DFT results

At the DFT (PBEsol) level, CoAlGe in P4/nmm (+2% biaxial strain in the (110) plane) shows an electronic DOS in a window of about ±0.2 eV centered on the Fermi energy of 0.458 states/eV per atom, a degree of spin polarisation around E_F of 21.62 %, a maximum local spin moment of 0.386 Bohr magnetons, an E_strained − E_unstrained of 9.178 meV per atom and a direction-averaged in-plane stress σ_ip (positive for tension) of 5.352 GPa.
At the r2SCAN meta-GGA level, Cd2PbSiPAs3 in P1 (remark: doubtful: the gap is so narrow that the bands may be inverted) shows a harmonic mean of the directional hole effective masses of 0.097 m0.
At the PET-OMAD-S (machine-learned potential) level, cubic MoBaO₃ (uniaxial ε_[111] = -3%, ε_⊥ = 0) shows an E_strained − E_unstrained of 11.15 meV per atom and a uniaxial stress (tension positive) of -9.414 GPa.
At the r2SCAN+D3(BJ) level, BiAlO₃ in C2/m shows a formation enthalpy of -2.27 eV per atom.
At the DFT (PBEsol) level, TaNbCuAl3 in R3m (-1% uniaxial strain along [1-100]) (remark: without LO-TO splitting) shows a highest phonon wavenumber at q = 0 (without LO–TO splitting) of 554 cm^-1.
According to DFT (PBEsol), Ba4GeP in P4/mmm has a lowest zone-center optical phonon frequency (negative if imaginary) of 32.09 cm^-1.
According to DFT (PBEsol), Ti3Ru in Immm (-1% biaxial strain in the (001) plane) (remark: without LO-TO splitting) has a highest phonon wavenumber at q = 0 (without LO–TO splitting) of 300 cm^-1.
According to HSE06 hybrid DFT, CsCl-type InRh in Pm3̄m (+0.8% equibiaxial strain in (110)) has a lowest zone-center optical phonon frequency (negative if imaginary) of 162.7 cm^-1.
According to optB86b-vdW, PdNbGe in P6₃/mmc has a volume of 15.8 Å³ per atom.
According to SG4, Ag₂Y₃Sc in P4/mmm has an electronic DOS in a window of about ±0.2 eV centered on the Fermi energy of 1.002 states/eV per atom.
According to r2SCAN meta-GGA, Pd6In3Mg2Ga in Cmmm has a lowest zone-center optical phonon frequency (negative if imaginary) of 58.47 cm^-1.
According to r2SCAN meta-GGA, Hg₂MgSeTe₂ in P3m1 (using the CdHg₂SeTe₂ cell parameters) has a theoretical band gap of 0.00 eV.
According to PET-OMAD-S (machine-learned potential), Hf2WSn3 in R-3m has a lowest zone-center optical phonon frequency (negative if imaginary) of -71.04 cm^-1.
At the rVV10 level, ordered ZrS₀.₅Se₀.₅Te in P3m1 (+0.5% strain applied along the [112̄0] axis) shows an electronic DOS in a window of about ±0.2 eV centered on the Fermi energy of 0.232 states/eV per atom, an E_strained − E_unstrained of 0.151 meV per atom and a uniaxial stress (tension positive) of 0.377 GPa.
At the DFT-LDA level, V₄CoTiHf₂Ge₄ in Amm2 shows a theoretical band gap of 0.00 eV.
At the r2SCAN meta-GGA level, BeHg₄SeTe₄ in R3m shows a mass per unit volume of 7.342 g/cm³, an avg. NN distance r_NN of 2.672 Å, a lattice constant a of 4.462 Å, a cell length c of 55.12 Å and an average Be-site bond length (4 nearest neighbors) of 2.601 Å.